First-principles data

With PBEsol on HSE06 geometries, we obtain for Cl on O's site next to Hf on Zr's site in monoclinic ZrO2 (space group P21/c) (charge 0, spin 1/2, on the O site with 3 Zr at a mean 2.09 Å, about C1 symmetry) a N↑ − N↓ summed over all Cl atoms of 0.01 electrons, a N↑ − N↓ summed over all Hf atoms of 0.00 electrons, a N↑ − N↓ summed over all O atoms of 0.30 electrons and a N↑ − N↓ summed over all Zr atoms of 0.69 electrons.